DFT results

Formula & Space group & Method & Result \\
\hline
triclinic K$_3$Hg$_2$Sc$_3$O$_8$ & P$\bar{1}$ & r²SCAN & mass density 5.36 g/cm^3; energy above the convex hull of competing phases 27 meV/atom; E$_{coh}$ 4.76 eV/atom \\
orthorhombic MnCo$_4$Al & Cmmm & r²SCAN & mass density 7.55 g/cm^3; E$_{coh}$ 4.53 eV/atom; D(E$_F$) 0.47 per eV per atom \\
orthorhombic UTaO$_5$ & P222$_1$ & r2SCAN+rVV10 & average discharge voltage to a 0.05 V cutoff vs. Li metal 0.66 V; lithium storage capacity with a lower cutoff voltage of 0.05 V 537 mAh/g; volumetric change when discharged against lithium to a 0.05 V cut-off 60 % \\
orthorhombic holmium tritelluride (HoTe$_3$) & Cmcm & vdW-DF3-opt2 & formation energy per atom -0.9 eV/atom \\
monoclinic BaFeAlO$_4$ & C2 & r2SCAN+U & average volume per atom 16 Å³/atom \\
monoclinic SrSc$_2$F$_8$ & C2/m & HSE & formation energy per atom -4.1 eV/atom \\
(ClO2)SbF6 & P2/c & diffusion Monte Carlo on cohesion (with LDA's fixed nodes) & diffusion Monte Carlo cohesive energy 3.01 eV/atom \\
hexagonal mercury(II) selenide (HgSe) & P6$_3$/mmc & GGA-PBE & magnetic moment 0.0 μ_B/atom \\